compound  space group  system  functional  remark  result
3C-silicon carbide  F-43m  P interstitial defect  HSE  -  closest phosphorus–carbon distance, charge state +2 1.75 Å; closest phosphorus–carbon distance, charge state +1 1.74 Å; closest phosphorus–carbon distance, charge state 0 1.74 Å
thermal ALD of TiSi on Si-terminated TiSi(210) (axes b < c < a) from TiI4, then SiH4, then H2  -  doses: 10 Pa for 2 s then 100 Pa for 10 s then 100 Pa for 10 s, with 5 s purges  a mean-field microkinetic model on RPBE//rev-vdW-DF2 (worse than guessing on published processes)  this model missed its lab check; some by-products' volatility is assumed; no growth of TiSi; that may be false, as this functional puts deposition too far uphill; the amount may depend on the film's assumed reach  net growth per cycle (GPC) of Si at 400 °C 0.00 atoms/nm²; net growth per cycle (GPC) of Ti at 400 °C 0.00 atoms/nm²